DFT results

We ran r²SCAN on TaMoN₂ (#164) and found that its density of states N(E) averaged over approximately E_F ± 0.2 eV is 0.400 states/eV per atom and its Fermi-surface average of v_F is 6.117 10⁵ m/s.

When Pt₃SSe₅ (#156) (-1% uniaxial strain along [11-20]) is calculated with PBE+D3(BJ), the density of states N(E) averaged over approximately E_F ± 0.2 eV is 0.213 states/eV per atom, the strain-induced change in total energy is 0.856 meV atom⁻¹ and the axial stress under uniaxial loading (tensile positive) is -1.375 GPa.